First-principles data

With PBEsol on HSE06 geometries, we obtain for N on O's site next to interstitial Cu in alpha-Al2O3 (space group R-3c) (charge +1, spin 1/2, about C1 symmetry, nucleus: O with 4 Al at 1.89 to 2.06 Å and 1 Cu at 2.03 Å, 2.03 Å from the atom with the most spin) an isotropic ¹⁷O hyperfine coupling a of -19.3 MHz, an axial ¹⁷O hyperfine coupling b (A∥ = a + 2b) of -8.59 MHz, a quadrupole coupling eQVzz/h of ¹⁷O of 1.80 MHz and a net spin on the atom (in its Voronoi cell) of 0.046 electrons. Calculations on a Nb–Sc defect pair (Nb_Zr–Sc_Zr) in m-ZrO2 (charge -1, spin 1/2, about C1 symmetry, nucleus: O with 3 Zr at 2.16 to 2.27 Å and 1 Nb at 2.17 Å, 2.17 Å from the atom with the most spin) with DD-PBE0 on HSE06 geometries yield an isotropic ¹⁷O hyperfine coupling a of 1.55 MHz, an axial ¹⁷O hyperfine coupling b (A∥ = a + 2b) of -3.80 MHz, a quadrupole coupling eQVzz/h of ¹⁷O of -1.12 MHz and a net spin on the atom (in its Voronoi cell) of 0.035 electrons. With r2SCAN on HSE06 geometries, we obtain for a Si–W defect pair (Si_Hf–W_Hf) in monoclinic HfO2 (space group P21/c) (charge +1, spin 1/2, about C1 symmetry, nucleus: O with 1 W at 1.91 Å and 2 Hf at 2.23 to 2.28 Å, 1.91 Å from the atom with the most spin) (remark: in a test radical the isotropic part was over 25% off the all-electron value) an isotropic ¹⁷O hyperfine coupling a of -0.94 MHz and an axial ¹⁷O hyperfine coupling b (A∥ = a + 2b) of -5.18 MHz.